Calculated properties

When rhombohedral Ni<sub>3</sub>Pt (space group R-3m, rhombohedral) ([1-100]–[0001] shear strain: +4.5%) is calculated with PET-OMat-S (machine-learned potential), the ΔE vs. the undeformed cell is 6.752 meV atom⁻¹ and the shear stress is 4.019 GPa.
We ran optB88-vdW on tetragonal Hg<sub>2</sub>LiBSe<sub>4</sub> (space group I-4, tetragonal) (-3% biaxial strain parallel to (001)) and found that its ΔE vs. the undeformed cell is 8.405 meV atom⁻¹ and its average of the two in-plane principal stresses (tension taken as positive) is -1.960 GPa.